Simulation summary

At the r2SCAN level, monoclinic Ni6Ge3Sb (C2) shows an atomic volume of 13.1 Å^3/atom.

At the r2SCAN, against HSE06's band edges level, a Cu interstitial in chalcopyrite BeCN2 (I-42d) shows a defect donor level below the conduction band edge of 1.16 eV, an acceptor charge transition level referenced to the VBM of 4.02 eV and a depth of the defect's deepest level from the nearer band edge of 1.48 eV.